Computed values

* rhombohedral Li2Cu (R3m): DFT-PBE formation energy 0.02 eV/atom
* cubic SrNdZnTaO6 (F-43m): LAK (remark: not the ground state; doubtful: it includes the strain energy of another functional's geometry) formation energy -2.98 eV/atom
* AuBiSe4 (P2/m): DFT-PBEsol formation energy -0.13 eV/atom
* orthorhombic GaB5N3P3 (Amm2): DFT (LDA) (remark: doubtful: it includes the strain energy of another functional's geometry) formation energy -0.13 eV/atom
* Laves phase CsBi2: AM05+SOC (remark: doubtful: it includes the strain energy of another functional's geometry) formation energy -0.34 eV/atom
* orthorhombic BaSrHfPbO6 (Pmm2): DFT-PBEsol (remark: doubtful: it includes the strain energy of another functional's geometry) formation energy -2.62 eV/atom
* trigonal Ti2S3Se (P3m1): DFT (LDA) (remark: doubtful: it includes the strain energy of another functional's geometry) formation energy -1.40 eV/atom
* trigonal CoNi3Cu2Sn6 (P-3m1): MACE-MPA-0 (machine-learned potential) formation energy -0.14 eV/atom